DFT results

harmonic transition-state theory on r²SCAN+rVV10//rev-vdW-DF2 run on the reaction MoCp2* + O* → Mo(Cp)* + cyclo[CH(O)CHCHCHCH]* on Mo(111) (remark: the same calculation in rev-vdW-DF2 missed its lab check on barriers; only an estimate, as no saddle converged) finished: log10 of the forward rate constant in site⁻¹ s⁻¹ at 200 °C and unit coverages = -11.2, log10 of the forward rate constant in site⁻¹ s⁻¹ at 300 °C and unit coverages = -7.0, log10 of the forward rate constant in site⁻¹ s⁻¹ at 400 °C and unit coverages = -4.1, log10 of the reverse rate coefficient in s⁻¹ per surface site at 300 °C, for unit coverages of the reacting species = 0.9
harmonic transition-state theory on optB88-vdW//rev-vdW-DF2 run on step from cyclo[CH(O)CH₂CH₂CHCHCH]* and O* (initial state) to cyclo[CCHCH(O)CH₂CH₂CH]* and OH* (final state) on the Ru(0001) facet (remark: the same calculation in rev-vdW-DF2 missed its lab check on barriers) finished: log10 of the forward rate constant in site⁻¹ s⁻¹ at 200 °C and unit coverages = -3.9, log10 of the forward rate constant in site⁻¹ s⁻¹ at 300 °C and unit coverages = -0.9, log10 of the forward rate constant in site⁻¹ s⁻¹ at 400 °C and unit coverages = 1.3, log10 of the reverse rate coefficient in s⁻¹ per surface site at 300 °C, for unit coverages of the reacting species = 5.5